Simulation summary

r2SCAN-L run on UPdAs2 [P4/nmm, tetragonal] finished: net moment = 0.37 μB per atom